First-principles data

Task: estimate the r2SCAN result for tetragonal CaAg₁₀P₂ (I4/mmm).
Answer: density 8.43 g/cm³, cohesive energy 3.07 eV/atom and states at Fermi level 0.268 per eV per atom

Task: estimate the HSE06 result for orthorhombic Ca₆SiN₂Se (Imm2).
Answer: energy of formation -1.02 eV per atom

Q: What does HSE06 give for orthorhombic P₂O₃ (Fdd2)?
A: The calculated band gap is 5.53 eV.

Task: estimate the HSE06 result for tetragonal TlICl (I4/mmm).
Answer: calculated least direct gap 2.60 eV

Task: estimate the PBEsol result for cubic CuS (F-43m).
Answer: logarithmic mean energy of the phonons that couple 13.1 meV, London penetration depth without defects 41 nm, coherence length without defects 309 nm, spread of the superconducting gap over the Fermi surface 33 % and product of λ and the phonons' mean square energy 255 meV²

Task: estimate the r²SCAN+rVV10 result for rhombohedral NaZr₂H₃O₃ (R3m).
Answer: volume 11.2 Å³ per atom

Q: What does r²SCAN+rVV10 give for Sr(ClO2)2 (C2/m)?
A: The energy of formation is -0.98 eV per atom.

Task: estimate the r2SCAN result for rhombohedral ordered Hf₀.₅Zr₀.₅B (R3m).
Answer: energy above competing phases 41 meV/atom

Q: What does r2SCAN give for SrHg2GeF6 (Fm-3m)?
A: The energy of formation is -2.50 eV per atom.

Task: estimate the r2SCAN result for monoclinic Ba₅Ac₂Nb₁₆O₄₀ (P2/m).
Answer: density 6.27 g/cm³, energy above competing phases 41 meV/atom, cohesive energy 6.72 eV/atom and states at Fermi level 0.19 per eV per atom

Task: estimate the r²SCAN+rVV10 result for Cr2S2IBr (Pmm2).
Answer: density-of-states mass of the electrons 2.79 mₑ, electron mass in the lightest direction 0.25 mₑ, electron mass in the heaviest direction 32.93 mₑ, electrons' distance to the next band at their edge 0.01 eV, density-of-states mass of the holes 1.16 mₑ and hole mass in the lightest direction 0.56 mₑ

Q: What does HSE06+D3 give for defect chalcopyrite HgAl₂S₄?
A: The net moment is 0.00 μB per atom.

Q: What does PBE give for trigonal LaMg₂P₂ (P-3m1)?
A: The energy of formation is -1.01 eV per atom.

Q: What does r2SCAN give for hexagonal BaSnGe₃O₉ (P-6c2)?
A: The energy of formation is -2.09 eV per atom.

Task: estimate the evGW0 from r²SCAN result for rhombohedral ordered Na₀.₅Li₀.₅NbO₃ (R3).
Answer: least direct gap by evGW0 5.44 eV

Task: estimate the r2SCAN result for hexagonal Ti₃Os₂BeGa₃ (P-62m).
Answer: net moment 0.00 μB per atom

Q: What does LDA give for GdP5 (P21/m)?
A: The depth of absorption at 30.4 nm by TDDFT is 54.4 nm, the depth of absorption at 58.4 nm by TDDFT is 27.3 nm, the reflectance at 30.4 nm by TDDFT is 0.45 %, the reflectance at 58.4 nm by TDDFT is 5.7 % and the depth of absorption at 30.4 nm over that at 58.4 nm is 2.0.

Task: estimate the r²SCAN, of the electrons alone, at long wavelengths result for BaZnB2O5 (C2).
Answer: refractive index 1.696 and birefringence 0.120

Task: estimate the r2SCAN result for Ag3MoO3F3 (R3).
Answer: calculated least direct gap 2.39 eV

Task: estimate the r2SCAN result for trigonal Ba₂H₃I (P-3m1).
Answer: electronic permittivity 4.22

Q: What does r2SCAN give for rhombohedral Zn₅I₂O₁₂ (R-3)?
A: The calculated least direct gap is 1.41 eV.

Task: estimate the r2SCAN result for trigonal Ba₂Ca₇B₁₈S₃₆ (P-3).
Answer: net moment 0.00 μB per atom

Q: What does r²SCAN+D4 give for monoclinic CuScCl₄ (Pc)?
A: The energy of formation is -1.82 eV per atom.

Q: What does r²SCAN+rVV10 give for trigonal BeAlF₅ (P321)?
A: The calculated least direct gap is 9.03 eV.